interstitial O near the SiO₂/Si(110) interface (4.8 Å into the amorphous SiO2 from interface 1, bonded to 2 Si at charge 0, bonded to 2 Si at charge -2, Fermi level at the VBM of Si, against O2 molecules) was studied in HSE06 (remark: one site in one model; the defect moves or rebonds away from this site; not checked against measurements), where its E_f (q = 0) equals 1.29 eV.
Within optB88-vdW//rev-vdW-DF2, CH₃C on (010)-oriented NiSi with a mixed Ni/Si terminating layer (crystal axes chosen so that b < a < c) (remark: the same calculation in rev-vdW-DF2 missed its lab check) is found to have a reaction energy of formation from gaseous CH₄ and gaseous H₂ of 1.42 eV.
the H interstitial at the SiO₂/Si₀.₅Ge₀.₅(001) interface (Si₀.₅Ge₀.₅ strained to Si) (0.6 Å into the amorphous SiO2 from interface 1, bonded to 2 Si at charge +1, bonded to 1 Si at charge -1, Fermi level at the VBM of Si0.5Ge0.5, against H2 molecules) was studied in HSE06 (remark: one site in one model; its rebonding leaves an atom further out short of a bond; not checked against measurements), where its E_f (q = 0) equals 1.38 eV and its E_f (q = -1) equals 1.47 eV.
Within optB88-vdW//rev-vdW-DF2, atomic H adsorbed on Ir(111) precovered with 1.9 (Cp) per nm² (1.61 nm² cell) (remark: the same calculation in rev-vdW-DF2 missed its lab check on clean surfaces; the layer has a lower arrangement that the search missed) is found to have a formation energy E_f with respect to gaseous H₂ of -0.49 eV.
C_i near the interface of nitrided SiO₂ with polar-face 4H-SiC (5.4 Å into the 4H-SiC from interface 2, the C face, (000-1), of 4H-SiC against nitrided SiO2, bonded to 1 C + 2 Si at charge +2, bonded to 4 Si at charge -2, Fermi level at the VBM of 4H-SiC, against graphite) was studied in HISS (remark: one site in one model; not checked against measurements), where its E_f (q = +2) equals 3.86 eV, its E_f (q = +1) equals 4.74 eV, its E_f (q = 0) equals 6.41 eV and its E_f (q = -1) equals 9.58 eV.
Within rev-vdW-DF2, cyclo-CH₂CH₂CH₂CHCHCH/RuAl(110) (Al/Ru termination) (remark: this method missed its lab check) is found to have a reaction energy of formation from gaseous CH₄ and gaseous H₂ of 4.15 eV.
Within HSE06, oxygen vacancy in amorphous mixed In–Ge oxide, metal ratio In:Ge = 5:1 (mean over 4 sites with 3 In around the O site, Fermi level at the conduction band minimum, against ½O2) (remark: a learned potential made the glass; not checked against measurements) is found to have an E_f (q = +2) of 1.95 eV.
Within HSE06, N interstitial near the amorphous SiO₂/amorphous InGaZnO₄ interface (1.8 Å into the amorphous InGaZnO4 from interface 2, bonded to 1 Ga + 2 O at charge +3, bonded to 1 In + 1 O + 1 Si + 1 Zn at charge -1, Fermi level at the VBM of amorphous InGaZnO4, against N2 molecules) (remark: one site in one model; not checked against measurements) is found to have an E_f (q = +1) of 1.34 eV and an E_f (q = 0) of 3.25 eV.
SiH₂Cl on EtCp-precovered (1.9 nm⁻²) Co/Si-terminated CoSi(100) (1.56 nm² cell) was studied in optB88-vdW//rev-vdW-DF2 (remark: the same calculation in rev-vdW-DF2 missed its lab check on clean surfaces), where its formation energy relative to SiH₄(g), HCl(g) and H₂(g) equals -2.05 eV.
a Ga-site vacancy near the interface of Al₂O₃ on GaAs(001) terminated by Ga (3.2 Å into the GaAs from interface 1, the upper cation-terminated (001) face of GaAs against Al2O3, at a site bonded to 4 As, Fermi level at the VBM of GaAs, against α-Ga) was studied in HSE06 (remark: one site in one model; not converged with the cell's size; a hybrid's energy for a metal is a doubtful reference; not checked against measurements), where its E_f (q = -2) equals 4.59 eV and its E_f (q = -3) equals 5.32 eV.
Within RPBE//rev-vdW-DF2, PtO(CH₂CHCH₂)/Pt(111) (remark: the same calculation in rev-vdW-DF2 missed its lab check) is found to have a formation energy relative to Pt(s), CH₄(g), H₂O(g) and H₂(g) of 5.41 eV.
HfCpCl2 adsorbed on Hf/N-terminated HfN(100) was studied in RPBE//rev-vdW-DF2 (remark: the same calculation in rev-vdW-DF2 missed its lab check), where its formation energy relative to Hf(s), CH₄(g), HCl(g) and H₂(g) equals 1.72 eV.
Within r²SCAN+rVV10//rev-vdW-DF2, CH₃CHOH(ad) on a Ru(0001) slab preloaded with 2.5 acac ligands per nm² (1.59 nm² cell, acac: acetylacetonate) (remark: the same calculation in rev-vdW-DF2 missed its lab check on clean surfaces) is found to have a formation energy relative to CH₄(g), H₂O(g) and H₂(g) of 1.52 eV.
Within RPBE//rev-vdW-DF2, Zr(C₂H₄)Cl₃ on the Al-terminated (110) surface of D0₂₃ ZrAl₃ (remark: the same calculation in rev-vdW-DF2 missed its lab check) is found to have a formation energy relative to Zr(s), CH₄(g), HCl(g) and H₂(g) of -3.21 eV.
Within RPBE//rev-vdW-DF2, SiH₃SiH₂SiH₂ on Si-precovered (13.7 nm⁻²), Si-terminated NbSi₂(101̄2) (1.53 nm² cell) (remark: the same calculation in rev-vdW-DF2 missed its lab check on clean surfaces; the layer has a lower arrangement that the search missed) is found to have a reaction energy of formation from gaseous SiH₄ and gaseous H₂ of -0.02 eV.
HCO(ads) on CO-precovered Mo(110) with a CO areal density of 12.5 × 10^14 cm⁻² (1.12 nm² cell) was studied in RPBE//rev-vdW-DF2 (remark: the same calculation in rev-vdW-DF2 missed its lab check on clean surfaces), where its formation energy relative to CH₄(g), H₂O(g) and H₂(g) equals 3.04 eV and its ΔE_ads relative to the clean surface (positive = weaker adsorption) equals 2.09 eV.